{"compound": "the gas-phase ion-pair formation e⁻ + HfCp(NMe2)3 → Hf(NMe2)3⁺ + Cp⁻ + e⁻", "method": "r2SCAN-D4//ωB97X-D3(BJ)", "remark": "not checked against measurements", "thermochemical onset at 0 K [eV]": 7.68}
{"compound": "tantalum(V) nitride", "space_group": "No. 63", "system": "interstitial Ar atom, each chemical potential set to the energy per atom of the pure element", "method": "HSE", "remark": "a lower state may be missing; not checked against measurements", "defect formation energy E^f for a mid-gap Fermi level [eV]": 3.90, "ground-state defect charge for EF − EV = Eg/2 [e]": 0.00, "defect formation energy at the valence band maximum (q = 0) [eV]": 3.90}
{"compound": "reaction Ni(EtCp)* + H* → Ni* + EtCpH* on Ni/Si-terminated NiSi(111)", "system": "EtCpH: 1-ethylcyclopentadiene", "method": "RPBE//rev-vdW-DF2", "remark": "the saddle is only one stage's, and another may be higher; DFT didn't follow the whole path", "activation barrier with respect to the separately adsorbed reactants [eV]": 2.01}
{"compound": "titanium monosilicide", "space_group": "No. 62", "system": "diffusion of interstitial O, highest-lying saddle-point configuration for oxygen migration in the [010] direction, with 1 Si and 2 Ti beside the migrating atom", "method": "r²SCAN", "energy ħω of the lower of the two O modes transverse to the diffusion path (frozen lattice) [meV]": 67, "energy ħω of the higher of the two O modes transverse to the diffusion path (frozen lattice) [meV]": 95}
{"compound": "Si4O5N2/Si(001)", "system": "O atom (bonded to 2 Si at 1.62 to 1.64 Å with an angle of 131°; 0.2 Å from the defect's centre; 3.2 Å into the amorphous Si4O5N2 from the interface) at an N vacancy (charge -1; 3.0 Å into the amorphous Si4O5N2 from the interface) in a stack", "method": "HSE", "remark": "one small model of the interface; atoms move off their sites", "ground-state IAO charge of O [e]": -0.92}
{"compound": "TiSi2", "space_group": "Fddd", "system": "S migration by the interstitial mechanism, at rest S takes a site of Si and pushes that atom out, with a the shortest axis and c the longest, in the fastest direction, along [001], under 1 bar each of H2S and H2, as if the solution stayed dilute and no compound formed", "method": "r2SCAN + harmonic transition-state theory", "remark": "not checked against measurements", "base-10 logarithm of the permeability in atoms per meter per second at 100 °C": -29.8, "base-10 logarithm of the permeability in atoms per meter per second at 400 °C": -7.6, "base-10 logarithm of the permeability in atoms per meter per second at 800 °C": 2.9}
{"compound": "Cu3Al", "space_group": "No. 59", "system": "interstitial Cu, a < b setting", "method": "RPBE", "remark": "the same calculation in r2SCAN missed its lab check on diffusion in compounds", "migration energy along a [eV]": 0.06, "Qa (E_f + Em), stoichiometric crystal at 300 °C [eV]": 2.91, "migration barrier along b [eV]": 0.04, "activation energy for diffusion along b (formation + migration), stoichiometric crystal at 300 °C [eV]": 2.88, "migration energy along the c axis [eV]": 0.15, "defect formation energy plus migration barrier along the c axis, stoichiometric crystal at 300 °C [eV]": 2.99}
{"compound": "Si(110):H", "system": "reaction AsH3(g) + H* → AsH2* + H2(g) (exchange with a surface group; the two bonds swap partners) at a surface Si atom, lateral cell area of 1.25 nm²", "method": "transition-state theory on r2SCAN+rVV10", "remark": "not checked against measurements", "log10(rate/s⁻¹) per free site from the gas at 1 Torr, 400 °C": -11.4, "log10(rate/s⁻¹) per free site from the gas at 1 Torr, 600 °C": -8.0, "log10(rate/s⁻¹) per free site from the gas at 1 Torr, 800 °C": -5.9, "log10(rate/s⁻¹) per free site from the gas at 1 Torr, 1000 °C": -4.3}
{"compound": "β-Si3N4(0001) terminated with 6.0 NH2/nm² and 6.0 NH/nm²", "system": "etch step (*N)2SiF2 + H2(g) → (*N)SiHF2 + *NH (H2 breaking the Si-N back bond; once the site has reacted with 1 HF; the site also has a dative bond to *NH2), A = 1.50 nm² per surface cell", "method": "HSE06-D3(BJ)//r2SCAN+rVV10", "remark": "not checked against measurements", "E_ads of the reactant prior to reaction (more negative = stronger binding) [eV]": -0.10}
{"compound": "MnCl2 bulk phase", "space_group": "R-3m", "system": "etch reaction MnCl2(s) + pyridine(g) → MnCl2(py)(g) (py = pyridine)", "method": "RPBE//r2SCAN+rVV10", "remark": "only r2SCAN+rVV10 has a lab check's verdict", "ΔE_rxn per atom removed (overall reaction) [eV]": 0.00}
{"compound": "gaseous TiF4(PH3)", "system": "name: tetrafluoro(phosphine)titanium", "method": "PBE0-D3(BJ)//ωB97X-D3(BJ)", "remark": "not checked against measurements", "vertical ionisation energy (VIE) [eV]": 11.20, "adiabatic IE to a weakly bound cationic complex of fragments [eV]": 9.56, "vertical electron affinity [eV]": 0.48, "adiabatic electron affinity (anion is a weakly bound complex of fragments) [eV]": 1.52, "vertical detachment energy of the anion (weakly bound fragments) [eV]": 2.78}
{"compound": "r-TiO2 (rutile phase)", "system": "(001)-oriented film strained by 25% of its lattice mismatch with RuO2, P42/mnm phase", "method": "r2SCAN+rVV10", "remark": "not checked against measurements", "strain energy with respect to the stress-free structure [meV per formula unit]": 3.1, "avg. in-plane stress (tensile +, compressive −) [GPa]": -2.6, "epitaxial strain (biaxial, positive if tensile) [%]": -0.64}
{"compound": "SiO2 on the polar faces of GaN", "system": "Ga atom (bonded to 3 N at 1.87 to 1.88 Å; 2.4 Å from the defect's centre; 5.7 Å into the GaN from the interface at the Ga face (0001) of GaN) (the higher in binding energy of 2 such) at an N vacancy (charge +3; 5.9 Å into the GaN from the interface at the N face (000-1) of GaN) in a stack", "method": "HSE", "remark": "one small model of the interface", "ground-state IAO charge of Ga [e]": 0.89}
{"compound": "model native oxide of W: a-WO3, 4.1 OH nm⁻²", "system": "reaction O-H* + MoCl5 → O-MoCl4* + HCl at a full inhibitor layer of bis(dimethylamino)dimethylsilane (bound by SiMe2(NMe2)2 + 2 H* → SiC4H13N* + C2H7N; 2.0 per nm²), less one molecule per cell,, slab cell with a surface area of 1.46 nm²", "method": "optB88-vdW//r2SCAN+rVV10", "remark": "not checked against measurements; a product has no bond to the surface, and might desorb; a surface atom is drawn up, over an unknown barrier; one patch of a glass that a learned potential made", "reaction energy with the products still adsorbed, referenced to the separated reactants [eV]": -1.68, "energy of the separated products relative to the separated reactants [eV]": -1.39}
{"compound": "In-Ga-O in the amorphous phase (In:Ga at. ratio 1:5)", "system": "Ga atom (neighbours O at 1.84, 1.88 and 1.89 Å; H at 1.58 Å; nearest metal Ga at 2.77 Å; 1.58 Å from the defect) at an O vacancy holding one H (charge 0; as H on metal; the missing O was bonded to 1 In and 2 Ga; nearest metals Ga at 1.8 Å, Ga at 2.0 Å, In at 2.1 Å, Ga at 3.6 Å and Ga at 3.6 Å)", "method": "LAK on r2SCAN geometries", "remark": "not checked against measurements; a learned potential made the glass; it may ionize in a larger cell; the isotropic part lacks core polarization; this form is never the stable one in HSE06", "⁶⁹Ga Fermi-contact hyperfine constant [MHz]": 138, "principal hyperfine parameter Aii(⁶⁹Ga), smallest by absolute value [MHz]": 128, "⁶⁹Ga hyperfine principal value (intermediate in magnitude) [MHz]": 129, "principal value of A(⁶⁹Ga) with the largest magnitude [MHz]": 156}
{"compound": "yttrium", "space_group": "No. 194", "system": "glide on (0001) with slip vector 1/3[2-1-10]", "method": "PBEsol on r2SCAN geometries", "remark": "not checked against measurements", "unstable SFE with out-of-plane relaxation only [mJ/m²]": 358}